First-principles data

Formula	Space group	Case	Theory	Remark	Calculated E_gap (HOMO-LUMO) [eV]
In4PAsSb2	P3m1	-	HSE06	-	0.083
Sn4Ge3Si5	P3m1	aluminum incorporated on the silicon sublattice (site 5 of 5), site fraction 1/15	HSE06	-	0.000
TaRu2In	P4/mmm	thallium incorporated on the indium sublattice, site fraction 1/8	HSE06	-	0.000
4H-SnS2	P63mc	As substituting for Sn, 1 in 8	rVV10	-	0.000
gamma-GeSe	P63mc	-	rev-vdW-DF2	-	0.000
Co2TiO4	Imma	neutral Ti-on-Co antisite (4-fold site), 28-atom cell	r²SCAN+rVV10	not the ground state	0.000
rhombohedral germanium monotelluride	-	rhodium incorporated on the germanium sublattice, site fraction 1/16	r²SCAN	-	0.000
In4Ga4As3Sb5	Pmm2	neutral native arsenic interstitial, simulation box of 32 atoms	HSE06	-	0.000